First-principles data

Formula, Space group, Theory, Result
Cu₃Pd₃Sb₂, "I4̄m2, No. 119", MACE-MPA-0 (machine-learned potential), elastic stiffness coefficient c44 38.91 GPa
AlIn2GaN4, Cm, DFT-PBE, minimum first-shell distance around Al 1.887 Å; longest Al–neighbour distance in the first coordination sphere 1.986 Å
caesium lead bromide, "Pnma, No. 62", HSE06@PBE, calculated minimum vertical band gap 3.681 eV
Na₈CrO₆, "P6₃cm, No. 185", DFT-r2SCAN, highest spin magnetic moment among all atomic sites 1.860 Bohr magnetons